DFT results

With SevenNet-l3i5 (machine-learned potential), we obtain for Ir$_{3}$SiV$_{2}$ (space group P4/mmm) an elastic stiffness c44 of 128.5 GPa, a Poisson's ratio (Voigt–Reuss–Hill average) of 0.343, a polycrystalline longitudinal sound velocity of 5.684 km s⁻¹, a v$_{t}$ (polycrystal) of 2.776 km s⁻¹ and a Debye temperature derived from elastic moduli of 387.2 K.
Calculations on Sc6AlN7 (space group Immm) (+1.6% biaxial strain in the (001) plane, other dimensions held) with PET-OMAD-S (machine-learned potential) (remark: without LO-TO splitting) yield a highest optical phonon frequency at Γ of 679 cm⁻¹.
Calculations on Au2LiZn4 (space group R-3m) with LDA yield a D(E) averaged from about 0.2 eV below to about 0.2 eV above E$_{F}$ of 0.281 states/eV per atom.
With r2SCAN, we obtain for InNbSn (space group Cmcm) an average volume per atom of 20.8 Å^3/atom.
With HSE06+D3(BJ), we obtain for aluminium monotelluride (space group R$\bar{3}$m) a theoretical band gap of 1.60 eV.
Calculations on Au$_{4}$BiGe$_{4}$Sb$_{3}$ (space group P3m1) with r2SCAN yield a mass density of 10.25 g/cc, an average nearest-neighbor distance ⟨d$_{NN}$⟩ of 2.691 Å, an a of 7.883 Å, a c-axis lattice parameter of 4.975 Å, a mean Bi–neighbor distance (6 nearest neighbors) of 2.964 Å and a mean Sb–neighbor distance (6 nearest neighbors) of 2.901 Å.
Calculations on F$_{6}$GaSnTl (space group P3) with TASK (remark: doubtful) yield a hole effective mass m$_{h}$* harmonically averaged over directions of 3.281 m0.
With PBEsol, we obtain for AgCu$_{3}$Sn$_{2}$Y$_{4}$ (space group Cm) (remark: doubtful: the cell and its end members may not have kept one structure) a mixing energy relative to Y$_{2}$Cu$_{2}$Sn and Y$_{2}$Ag$_{2}$Sn in the Cmmm structure of 11.95 meV per atom.
With HSE06+D3, we obtain for VS2IBr (space group P-1) an average volume per atom of 25.1 Å^3/atom.
Calculations on AlAs$_{6}$Ga$_{2}$In$_{3}$ (space group C222) with PBEsol yield a Debye temperature derived from elastic moduli of 281.7 K.
Calculations on Cu$_{2}$Fr$_{2}$Te$_{4}$Ti (space group C222) with r2SCAN yield an orientationally averaged electronic relative permittivity ε$_{r}$,∞ of 6.534 and an isotropically averaged refractive index n(λ → ∞) of 2.556.
With HSE06, we obtain for Al$_{2}$As$_{3}$Ga$_{2}$Sb (space group R3m) (remark: doubtful: it includes the strain energy of another functional's geometry) an E$_{form}$ of -0.46 eV atom⁻¹.
Calculations on CuMo$_{2}$Nb (space group P4/mmm) with HSE06 yield an E$_{form}$ of 0.21 eV atom⁻¹.
With CHGNet 0.3.0 (machine-learned potential), we obtain for antiperovskite Ca$_{3}$OSn (space group Pm$\bar{3}$m) (+0.75% (111) biaxial strain) a min. optical phonon freq. at Γ (imag. as negative) of -192.3 cm⁻¹.
With rMS-RPBEl, we obtain for Fe$_{2}$WZr (space group P4/mmm) an average volume per atom of 14.7 Å^3/atom.
With PBEsol, we obtain for GaGeIO$_{6}$ (space group P312) (constrained to the GaPbIO$_{6}$ lattice) (remark: without LO-TO splitting) a highest optical phonon frequency at Γ of 621 cm⁻¹.
Calculations on CrF$_{6}$Sb (space group R$\bar{3}$) with r2SCAN50 yield an average volume per atom of 15.4 Å^3/atom.
With PBEsol, we obtain for Al$_{2}$As$_{3}$In$_{3}$Sb$_{2}$ (space group R3m) (+2% uniaxial deformation along [1$\bar{1}$00], cell otherwise fixed) a strain-induced change in total energy of 2.865 meV per atom and an axial stress under uniaxial loading (tensile positive) of 1.698 GPa.
With HSE06, we obtain for LuNb$_{2}$O$_{8}$Sc (space group I$\bar{4}$m2) a theoretical band gap of 5.30 eV.
With WC, we obtain for Sn3Pb (space group Pm-3m) (remark: doubtful: it includes the strain energy of another functional's geometry) a mixing enthalpy (reference states: Pb and Sn, both in space group Fm$\bar{3}$m) of 9.492 meV per atom.
Calculations on Co$_{3}$GePdSi$_{3}$ (space group R3) with PET-OMat-S (machine-learned potential) yield an elastic stiffness c44 of 69.82 GPa, a Poisson's ratio (Voigt–Reuss–Hill average) of 0.325, a polycrystalline longitudinal sound velocity of 6.059 km s⁻¹, a v$_{t}$ (polycrystal) of 3.083 km s⁻¹ and a Debye temperature derived from elastic moduli of 447.9 K.
With PBEsol, we obtain for In3TaS4 (space group I-43m) an E$_{form}$ of -0.54 eV atom⁻¹.
With HSE06, we obtain for Al$_{2}$GaIn$_{2}$P$_{5}$ (space group I$\bar{4}$m2) (shear strain of +1.5% between the [110] and [001] directions) a theoretical direct band gap of 2.212 eV.
Calculations on AsSSbSe$_{2}$ (space group C2/m) with SCAN+rVV10 (remark: doubtful: the gap is so narrow that the bands may be crossed or inverted) yield a theoretical band gap of 0.11 eV.